Compound & Symmetry & System & Method & Result \\
\hline
Na$_2$AuInCl$_6$ & P1 & - & r2SCAN+rVV10 & volume 25 Å³/atom \\
Ba$_3$P$_2$O$_2$S$_6$ & P-3m1 & - & GW (G0W0 from r2SCAN) & theoretical least direct gap 3.99 eV; quasiparticle weight at valence top 0.79; quasiparticle weight at conduction bottom 0.82; theoretical band gap with spin-orbit coupling 3.99 eV; theoretical least direct gap with spin-orbit coupling 3.99 eV \\
CaNi$_2$Sn$_2$ & C2/m & - & DFT (r2SCAN) & states at the Fermi level per eV per atom of its element (Ca 3d) 0.30; states at the Fermi level per eV per atom of its element (Ni 3d) 0.61; states at the Fermi level per eV per atom of its element (Sn 5s) 0.055; states at the Fermi level per eV per atom of its element (Sn 5p) 0.46 \\
TiTaGe2Sb2 & P4mm & 121Sb Mössbauer spectrum & DFT (r2SCAN) & mean isomer shift against InSb 0.46 mm/s \\